Simulation summary

At the PBEsol level, GeO₄W in P2₁/c shows a density of 6.63 g/cm³ and an energy above competing phases of 83 meV/atom.